Formula, Space group, System, Method, Remark, N↑ − N↓ in the atom's Voronoi cell [electrons]
elemental silicon, -, "complex of a N substitutional and a Pt substitutional, charge 0, spin 1/2, about C1 symmetry, nucleus: Si with 4 Si at 2.35 to 2.36 Å, 5.98 Å from the atom with the most spin", r2SCAN on HSE06 geometries, this charge is never the stable one, 0.032
monoclinic hafnium(IV) oxide, P2_1/c, "Ru interstitial, charge +2, spin 1, about Ci symmetry, nucleus: Hf with 7 O at 2.05 to 2.24 Å and 1 Ru at 2.56 Å, 2.56 Å from the atom with the most spin, mean of 2 alike", DD-PBE0 on HSE06 geometries, the ground state is unsure, -0.010
quartz (silicon(IV) oxide), P3_221, "complex of an Al dopant on a Si site and the F interstitial, charge +1, spin 1/2, about C1 symmetry, nucleus: F with 1 O at 1.41 Å, part of the defect, 2.98 Å from the atom with the most spin", r2SCAN on HSE06 geometries, "a lower, rearranged state exists; HSE06, which gave the structure, may spread the hole too far", -0.001
4H-carborundum, P6_3mc, "complex of an O dopant on a C site and a vacancy on the Si sublattice, 4H polytype, charge 0, spin 1, on the hexagonal site of C and the quasi-cubic site of Si, about Cs symmetry, nucleus: Si with 4 C at 1.82 to 1.90 Å, 1.82 Å from the atom with the most spin, mean of 2 alike, the lower in isotropic coupling's size of 2 such", PBEsol on HSE06 geometries, -, 0.013